DFT results

## Ag<sub>2</sub>Hg<sub>2</sub>TiF<sub>18</sub> (P-3)
r2SCAN+rVV10 results
magnetic moment per atom: 0.00 μ_B/atom

## NaLiMgSiTe<sub>4</sub> (Pc)
DFT-HSE06 results
theoretical E<sub>g</sub> (direct): 2.22 eV
theoretical band gap with SOC: 2.04 eV
crystal density: 3.72 g cm⁻³
energy relative to competing phases: 41 meV/atom

## Th<sub>2</sub>InTe (Cmcm)
r2SCAN+rVV10 results
crystal density: 9.59 g cm⁻³
cohesive energy: 5.26 eV atom⁻¹
total DOS at the Fermi energy: 0.647 per eV per atom

## NaLiTeS3 (P21/c), (012) surface
DFT-r2SCAN results
E<sub>surf</sub>: 0.24 J m-2